Simulation summary

## Ga3AlP4 [#38], under biaxial strain of +1.5% in the (001) plane
PET-OMat-S (machine-learned potential) results
energy relative to the unstrained cell: 3.656 meV/atom
mean in-plane stress, positive in tension: 1.835 GPa

## 51R-carborundum, under biaxial strain of +1% in the (0001) plane
MACE-MPA-0 (machine-learned potential) results
energy relative to the unstrained cell: 3.740 meV/atom
mean in-plane stress, positive in tension: 5.591 GPa

## beta-bismuth(I) iodide, under uniaxial strain of +1.5% in the [100] direction
PBE+D3(BJ) results
energy relative to the unstrained cell: 0.378 meV/atom
uniaxial stress, positive in tension: 0.210 GPa

## Zn2SeTe [#156], +3% shear, axes [11-20] and [1-100]
DFT (PBE) results
energy relative to the unstrained cell: 1.718 meV/atom
shear stress: 0.695 GPa

## Sn4S5Se3 [#156], under biaxial strain of +1.6% in the (0001) plane
MACE-MPA-0+D3(BJ) (machine-learned potential) results
energy relative to the unstrained cell: 5.255 meV/atom
mean in-plane stress, positive in tension: 2.150 GPa

## cuprite (red copper oxide), +6.75% shear, axes [001] and [110]
DFT (PBEsol) results
energy relative to the unstrained cell: 0.519 meV/atom
shear stress: 0.249 GPa

## hafnium titanate [#31], under biaxial strain of +2.25% in the (001) plane
DFT (PBEsol) results
remark: doubtful
energy relative to the unstrained cell: 5.829 meV/atom

## GaAlN2 [#160], under biaxial strain of +3% in the (11-20) plane
DFT (PBEsol) results
energy relative to the unstrained cell: 25.29 meV/atom
mean in-plane stress, positive in tension: 11.93 GPa

## Mg3CdHgSSe4 [#6], under biaxial strain of +1.2% in the (001) plane
MACE-MPA-0 (machine-learned potential) results
energy relative to the unstrained cell: 2.046 meV/atom
mean in-plane stress, positive in tension: 0.975 GPa

## MnNi2Ge2 [#63], +5.4% shear, axes [010] and [100]
PET-OMat-S (machine-learned potential) results
energy relative to the unstrained cell: 5.684 meV/atom
shear stress: 2.388 GPa

## LiAuO [#70], under uniaxial strain of -2.25% in the [100] direction
MACE-MPA-0 (machine-learned potential) results
energy relative to the unstrained cell: 1.848 meV/atom
uniaxial stress, positive in tension: -1.970 GPa

## Sn2SiGe3 [P3m1], +2% biaxial strain in the (0001) plane, other dimensions held
GFN1-xTB (tight binding) results
energy relative to the unstrained cell: 8.812 meV/atom
mean in-plane stress, positive in tension: 2.528 GPa

## ferroelectric orthorhombic hafnium(IV) oxide, under uniaxial strain of -1.6% in the [010] direction
DFT (PBEsol) results
energy relative to the unstrained cell: 2.957 meV/atom
uniaxial stress, positive in tension: -5.134 GPa

## Mn4Se3Te, sheet, uniaxially strained by +0.75% along a shortest lattice vector
SevenNet-0 (machine-learned potential) results
energy relative to the unstrained cell: 0.208 meV/atom
uniaxial stress, positive in tension: 0.277 N/m

## CsKSnCl6 [#216], under uniaxial strain of -2.4% in the [001] direction
rev-vdW-DF2 results
energy relative to the unstrained cell: 0.797 meV/atom
uniaxial stress, positive in tension: -0.350 GPa

## PbCd5S2Se4 [#8], under uniaxial strain of +1.5% in the [010] direction
DFT (PBEsol) results
energy relative to the unstrained cell: 0.708 meV/atom
uniaxial stress, positive in tension: 0.585 GPa

## MgZnO2 [#160], +1.6% (0001) biaxial strain, out-of-plane dimension fixed
PET-MAD-S 1.6 (machine-learned potential) results
energy relative to the unstrained cell: 6.075 meV/atom
mean in-plane stress, positive in tension: 4.927 GPa

## InGaN2 [#8], under uniaxial strain of +1.6% in the [100] direction
GFN1-xTB (tight binding) results
energy relative to the unstrained cell: 1.255 meV/atom
uniaxial stress, positive in tension: 1.647 GPa

## Sn2HfTiO6 [#38], uniaxially strained by +2.4% along [001], zero transverse strain
PET-MAD-S 1.6 (machine-learned potential) results
energy relative to the unstrained cell: 3.169 meV/atom
uniaxial stress, positive in tension: 3.039 GPa

## CrMoC2 [#166], under biaxial strain of +2% in the (0001) plane
MACE-MPA-0 (machine-learned potential) results
energy relative to the unstrained cell: 10.41 meV/atom
mean in-plane stress, positive in tension: 8.591 GPa

## Zr2P2ClBr, sheet, +2% equibiaxial in-plane strain
AM05 results
energy relative to the unstrained cell: 3.432 meV/atom
mean in-plane stress, positive in tension: 1.262 N/m

## LuAlO3 [R3c], +0.8% biaxial strain in the (0001) plane
PET-MAD-S 1.6 (machine-learned potential) results
energy relative to the unstrained cell: 1.936 meV/atom
mean in-plane stress, positive in tension: 3.847 GPa

## ScGaAl2N4 [#6], under biaxial strain of +4.5% in the (010) plane
r2SCAN meta-GGA results
energy relative to the unstrained cell: 51.83 meV/atom
mean in-plane stress, positive in tension: 15.42 GPa

## MoSSe, sheet, -2% equibiaxial in-plane strain
r2SCAN meta-GGA results
energy relative to the unstrained cell: 13.09 meV/atom
mean in-plane stress, positive in tension: -3.438 N/m

## antifluorite dipotassium selenide, under biaxial strain of -1.5% in the (001) plane
DFT (PBEsol) results
energy relative to the unstrained cell: 1.871 meV/atom
mean in-plane stress, positive in tension: -0.525 GPa

## BaSrTi2O6 [Imm2], +0.75% biaxial strain in the (001) plane
DFT (PBEsol) results
energy relative to the unstrained cell: 1.487 meV/atom
mean in-plane stress, positive in tension: 2.615 GPa

## L10 PtZn, under biaxial strain of -3.6% in the (001) plane
DFT (PBEsol) results
remark: doubtful
energy relative to the unstrained cell: 25.43 meV/atom

## Ga2AlAs3 [#8], under uniaxial strain of -0.5% in the [100] direction
GFN1-xTB (tight binding) results
energy relative to the unstrained cell: 0.145 meV/atom
uniaxial stress, positive in tension: -0.395 GPa

## In4P3Sb [Amm2], -1.2% uniaxial strain along [010]
DFT-LDA results
energy relative to the unstrained cell: 1.005 meV/atom
uniaxial stress, positive in tension: -0.997 GPa

## GeSiO4 [#65], under biaxial strain of +1.5% in the (001) plane
WC results
energy relative to the unstrained cell: 4.945 meV/atom
mean in-plane stress, positive in tension: 6.187 GPa

## gamma-trisilicon tetranitride, under biaxial strain of -1% in the (001) plane
CHGNet 0.3.0 (machine-learned potential) results
energy relative to the unstrained cell: 2.343 meV/atom
mean in-plane stress, positive in tension: -4.623 GPa

## Cu2InAlO4 [#164], under uniaxial strain of +1.2% in the [1-100] direction
DFT (PBE) results
energy relative to the unstrained cell: 0.714 meV/atom
uniaxial stress, positive in tension: 1.601 GPa